First-principles data

At the r2SCAN+U level, BaMnFeF7 (space group P21/c) shows an effective density of valence states at 300 K of 1.1e+21 per cm³, a distance to the next valence band of its spin of 0.00 eV and a distance to the valence top of the other spin of 2.13 eV.
At the r2SCAN+rVV10 level, NaGa2PaCl8 (space group P2/m) shows an effective density of valence states at 300 K of 1.6e+20 per cm³ and a distance to the next valence band of 0.33 eV.